Calculated properties

With LDA, we obtain for MoTaS₃Te (No. 156) (ε_biax = -1% in the (0001) plane) a net magnetic moment of 0.00 μB/atom.

Calculations on Zr₂SSeTe₂ (No. 156) (keeping the Mo₂SSeTe₂ lattice) with r2SCAN+SOC yield a density of states within about 0.2 eV of the Fermi level of 0.792 states/eV per atom.

With PET-OMat-S (machine-learned potential), we obtain for HfAl₂N (No. 71) a lowest optical phonon at the zone centre (negative if imaginary) of 152.9 cm⁻¹.

Calculations on PtSnV₂S₈ (No. 156) with r2SCAN0 yield a computed band gap of 0.98 eV.

Calculations on Y₂CdO₄ (No. 63) with MACE-MPA-0 (machine-learned potential) yield a formation energy of -2.86 eV/atom.

With PBEsol, we obtain for CaLa2Zn3 (P4/mmm) a formation energy of -0.25 eV/atom.

With HSE06, we obtain for InVSbF₆ (No. 143) (ε_biax = +1% in the (0001) plane) a largest spin moment on one atom of 2.695 μB.

Calculations on Al4NP2As (R3m) (on the lattice of Ga4NP2As) with GFN1-xTB (tight binding) yield a lowest optical phonon at the zone centre (negative if imaginary) of 55.00 cm⁻¹.

With PET-OMat-S+D3(BJ) (machine-learned potential), we obtain for CuAl3P2Se2 (P-4m2) (+1% biaxial strain in the (001) plane) a volume of 20.9 Å³/atom.

With rVV10, we obtain for Ta₂HfSnS₈ (No. 10) a volume of 22.0 Å³/atom.

Calculations on ZrZn₂O₄ (No. 12) with PBEsol yield a static dielectric constant of 18.2.

With r2SCAN+D3(BJ), we obtain for ClF5 (Cmc21) a volume of 13.9 Å³/atom.